Simulation summary

CaCo<sub>2</sub>(P<sub>2</sub>O<sub>7</sub>)<sub>2</sub> (P1) by r²SCAN+U -> distance to the next valence band of its spin 0.00 eV
YAu<sub>4</sub>Ga<sub>2</sub>Al (R-3m) by r2SCAN meta-GGA -> unscreened plasma energy of free electrons 5.66 eV, least unscreened plasma energy over polarisations 4.96 eV, lowest plasmon 12.55 eV, plasmonic quality −ε1/ε2 at 633 nm 0.55, sunlight absorbed by an opaque piece 30 %, daylight through a 10 nm film 22 %
Ba<sub>5</sub>Y (P4/mmm) by r2SCAN meta-GGA -> states at the Fermi level per eV per atom of its element (Ba 5d) 0.75, states at the Fermi level per eV per atom of its element (Y 4d) 1.19
ZnMn4S8 (R-3m) by r2SCAN meta-GGA -> formation energy -0.80 eV per atom